## Li2O in R-3m, Cd substituting for Li, under +1.6% of biaxial strain in the (111) plane, 1 in 16
PBEsol results
energy of substitution: 4.87 eV

## demicheleite-(Br) (bismuth sulfobromide) in Pnma, substitutional hafnium on the bismuth site (Hf_Bi), substitution level 1/8
MACE-MPA-0 (machine-learned potential) results
remark: doubtful: it includes the strain energy of another functional's geometry
energy of substitution: -2.20 eV

## RhCo2Ni2 in Immm
PBE results
magnetic moment: 1.09 μ_B/atom

## LaCu2Ge2 in I4/mmm, neutral missing lanthanum atom (v_La), 25-site supercell, all Δμ = 0 relative to the elemental phases
PBEsol results
defect formation enthalpy ΔHf: 4.70 eV

## Cu3Al2InO6 in C2/m
PBEsol results
incompressibility: 164 GPa

## Li4Zn4AsP3 in P-43m
PBE results
remark: doubtful
relative permittivity εr (electronic contribution, averaged over directions): 10.56
static refractive index n(0) averaged over directions: 3.250

## PbZnTe2 in P63mc
PBE+D3(BJ) results
formation energy per atom: -0.16 eV atom⁻¹

## 2H-SiC in P63mc, In substituting for Si, 1 in 18
r2SCAN results
remark: doubtful: it includes the strain energy of another functional's geometry
energy of substitution: 4.27 eV